## Hf2Pt2S3Se5 (space group Pm)
r²SCAN+rVV10 results
ΔHf: -1.05 eV atom⁻¹